DFT results

Pt5Pd2NiSi8 (Pm), +2.4% uniaxial strain along [010]; DFT-PBE; lattice parameter along the a axis 5.935 Å; b-axis length 3.656 Å; c 11.10 Å; density 10.15 g/cm3; mean nearest-neighbour (NN) spacing 2.417 Å; distance from platinum to the closest atom in its first coordination shell 2.372 Å
ordered Mg0.5Cd0.5Se0.75Te0.25 (#25); DFT-PBE; lattice parameter along the a axis 4.404 Å; b-axis length 8.827 Å; c 6.161 Å; density 4.423 g/cm3; mean nearest-neighbour (NN) spacing 2.649 Å
InScTe3, sheet; DFT-PBEsol; lattice parameter along the a axis 4.156 Å; b-axis length 7.186 Å; mean nearest-neighbour (NN) spacing 2.865 Å; thickness between the outermost atoms 6.893 Å
TaMoSn2S8 (tantalum molybdenum tin sulfide) (#25), -0.5% biaxial strain in the (010) plane; r²SCAN+D3(BJ); lattice parameter along the a axis 3.405 Å; b-axis length 12.06 Å; c 6.129 Å; density 5.083 g/cm3; mean nearest-neighbour (NN) spacing 2.470 Å; distance from tantalum to the closest atom in its first coordination shell 2.463 Å
intermetallic NiIrCo (#156); DFT-PBEsol (remark: doubtful); lattice parameter along the a axis 2.601 Å; c 6.111 Å; density 14.37 g/cm3; mean nearest-neighbour (NN) spacing 2.481 Å
ordered Ga2P0.5Sb0.5Bi (#121), at 1.5 GPa; DFT-PBEsol; lattice parameter along the a axis 5.976 Å; c 12.01 Å; density 6.578 g/cm3; mean nearest-neighbour (NN) spacing 2.487 Å; distance from bismuth to the closest atom in its first coordination shell 2.674 Å; d_max from Bi to its first coordination shell 2.674 Å
Nd2GaScO6 (neodymium gallium scandium oxide) (#123), at 10 GPa; DFT (LDA); lattice parameter along the a axis 3.840 Å; c 7.572 Å; density 7.423 g/cm3; mean nearest-neighbour (NN) spacing 2.040 Å; mean distance between the neodymium site and the 12 closest atoms 2.703 Å
intermetallic Ru3Ir (#25), -1.5% biaxial strain in the (010) plane; DFT (r2SCAN); lattice parameter along the a axis 2.674 Å; b-axis length 4.327 Å; c 4.638 Å; density 15.33 g/cm3; mean nearest-neighbour (NN) spacing 2.656 Å; distance from iridium to the closest atom in its first coordination shell 2.661 Å